DFT results

Q: What does r2SCAN meta-GGA give for wurtzite AlN with Zn on 16.7% of the cation sites and Si on 16.7% of the cation sites ((0001) film at -3% biaxial strain, one quasi-random Al32Zn8Si8N48 cell, single domain) (remark: not checked against measurements)?
A: The e33 is 0.70 C/m², the e31 is -0.72 C/m², the e15 is -0.51 C/m² and the e31,f piezoelectric coefficient of a substrate-clamped film is -0.89 C/m².

Task: estimate the detailed balance with unit sticking on rev-vdW-DF2 result for CH₃I* on Al-terminated Al₃Ti(110) (remark: this method missed its lab check on binding energies).
Answer: log10 of the desorption rate constant in s⁻¹ at 200 °C 10.7, log10 of the desorption rate constant in s⁻¹ at 300 °C 11.3 and log10 of the desorption rate constant in s⁻¹ at 400 °C 11.7